Simulation summary

tetragonal Sr₄RhAu (space group P4/mmm), periodic 1/1 multilayer; WC; average DOS within approximately ±0.4 eV of the Fermi level: 0.441 states/eV per atom
hexagonal ordered Ba₀.₅Ca₀.₅Si₂ (space group P6/mmm), periodic 1/1 multilayer; AM05; average DOS within approximately ±0.4 eV of the Fermi level: 0.491 states/eV per atom
monoclinic AuAl (space group P2₁/m); r²SCAN; average DOS within approximately ±0.4 eV of the Fermi level: 0.216 states/eV per atom
tetragonal MoPd₃ (space group I4/mmm); LDA; average DOS within approximately ±0.4 eV of the Fermi level: 0.773 states/eV per atom
rhombohedral titanium(IV) selenide (space group R3̄m); rev-vdW-DF2; average DOS within approximately ±0.4 eV of the Fermi level: 0.374 states/eV per atom
Cu3Ni3Sn2 (space group P-6m2), 1 + 1 superlattice; r²SCAN; average DOS within approximately ±0.4 eV of the Fermi level: 0.516 states/eV per atom
hexagonal NbPd₂Al (space group P6₃/mmc); optB88-vdW; average DOS within approximately ±0.4 eV of the Fermi level: 0.652 states/eV per atom
AlB2-type tungsten diboride (space group P6/mmm); AM05; average DOS within approximately ±0.4 eV of the Fermi level: 0.444 states/eV per atom